r²SCAN+rVV10 shifted to the HSE06 gap run on ZnB12H12 (P-1) finished: RI at 589 nm (28° from the c axis) = 1.83, n (λ = 589 nm, E at 40° to b) = 1.84, index of refraction for a-polarized light (589 nm) = 1.95
r²SCAN run on Li4HI5 (Cm) finished: r2SCAN E_g w/o SOC = 3.39 eV
r²SCAN run on La11Ni4Ag9 (Cmmm) finished: number of electrons in occupied 5d states per La atom = 2.4, DOS-weighted average of E − E_F over occupied La 5d states = -1.80 eV, number of electrons in occupied 4f states per La atom = 0.2, DOS-weighted average of E − E_F over occupied La 4f states = -1.53 eV, number of electrons in occupied 3d states per Ni atom = 8.9, DOS-weighted average of E − E_F over occupied Ni 3d states = -1.85 eV
r²SCAN run on Ir2BaAsP (I4mm) finished: ΔE_f = -0.9 eV atom⁻¹
HSE06 run on C18H15ClN4O2 (P-1) finished: calculated bandgap = 2.2 eV
r²SCAN run on SnV3 (Cmcm) (remark: metallic, and in good metals electrons carry most of the heat) finished: Pugh's ductility index (B/G) = 1.87, longitudinal elastic wave velocity (v_l) = 5.23 km/s, S-wave velocity V_S = 2.92 km/s, average sound velocity = 3.26 km/s, Debye characteristic temperature = 389 K, minimum lattice thermal conductivity = 0.99 W/(m·K); vs observed: SnV3 (A15, Pm-3n): Debye temperature = 360 K
r²SCAN run on Zn3Ag2Sc3 (P-62m) finished: D(E_F) = 0.75 per eV per atom
r²SCAN shifted to the HSE06 gap run on SnZnLi2O4 (Pc) finished: RI (long-wavelength limit) = 1.81, electronic dielectric constant = 3.29, 589 nm refractive index = 1.86, birefringence in the long-wavelength limit = 0.021, birefringence at 589 nm = 0.025, Abbe's number = 24
r²SCAN+rVV10 run on K6TeBr4 (Cmcm) finished: number of electrons in occupied 4p states per Br atom = 5.8, normalized first moment of the occupied Br 4p projected density of states about the VBM = -3.25 eV
r²SCAN shifted to the HSE06 gap with spin–orbit coupling run on CuBi3SrS6 (Pmc2_1) finished: calculated absorption onset energy minus bandgap = 0.07 eV, E_onset (direct absorption, α = 10/μm) = 2.05 eV, α at 589 nm (direct transitions only) = 11 per μm, ideal solar cell efficiency for a 0.5 μm thick absorber with direct absorption only = 29.7 %
r²SCAN run on Pt4PdCa2Si3 (P-4m2) finished: calculated E_g^SOC = 0.00 eV
r²SCAN+rVV10 run on ScNaGe2Cl8 (P-1) finished: electron m* at 2° relative to [110] = 0.85 m_0, electron m* at 15° relative to [1−10] = 1.5 m_0, electron effective mass in a direction tilted 14 degrees from the perpendicular to the ab plane = 9.4 m_0
r²SCAN run on K2Pt(PO4)2 (P-3) finished: effective mass of conduction electrons within the a–b plane = 14 m_0
r²SCAN run on Al3ZnSr3Ge2 (P-62m) finished: D(E_F) = 0.33 per eV per atom
r²SCAN run on FePt7Cu4 (C2/m) finished: calculated bandgap = 0.0 eV
HSE06 run on SnNiF6 (R-3) finished: calculated E_g^dir = 5.43 eV, calculated E_g^SOC = 5.40 eV
r²SCAN run on hafnium titanate (P2_12_12) finished: m_e* = 5.60 m_0
r²SCAN run on Sc4AlC2S (P-6m2) finished: V/N = 17 A^3/atom
r²SCAN run on FeSi-type ZrSb (remark: metallic, and in good metals electrons carry most of the heat) finished: electronic thermal conductivity κ_e at room temperature estimated using the Wiedemann-Franz law = 32 W/(m·K), Pugh's ductility index (B/G) = 1.83, longitudinal elastic wave velocity (v_l) = 4.96 km/s, S-wave velocity V_S = 2.79 km/s, average sound velocity = 3.10 km/s, Debye characteristic temperature = 326 K, minimum lattice thermal conductivity = 0.73 W/(m·K)
r²SCAN run on InHg2TlF8 (P-1) finished: electron effective mass in a direction tilted 17 degrees from the a axis = 1.2 m_0, effective electron mass at 18° to the b* axis = 2.2 m_0, electron effective mass in a direction tilted 3 degrees from the perpendicular to the ab plane = 6.3 m_0
r²SCAN run on Ga3Pt4Ca2 (Cmce) finished: mean net atomic charge of Ca from Bader analysis = 1.41 e, mean net atomic charge of Pt from Bader analysis = -1.11 e, mean net atomic charge of Ga from Bader analysis = 0.54 e
r²SCAN+rVV10 run on Sn3P4O14 (P-1) finished: effective hole mass along a direction tilted 14° from the c axis = 1.7 m_0, hole effective mass along a direction 10° from [110] = 3.8 m_0, hole effective mass along a direction 21° from [1−10] = 9.5 m_0
r²SCAN run on Fe5VTi4 (P4/mmm) finished: B_0 = 89 GPa
r²SCAN run on Al2Zr5Te2 (Cmce) finished: number of electrons in occupied 4d states per Zr atom = 3.2, DOS-weighted average of E − E_F over occupied Zr 4d states = -1.92 eV, number of electrons in occupied 3p states per Al atom = 2.4, DOS-weighted average of E − E_F over occupied Al 3p states = -2.24 eV, number of electrons in occupied 5s states per Te atom = 1.6, DOS-weighted average of E − E_F over occupied Te 5s states = -12.81 eV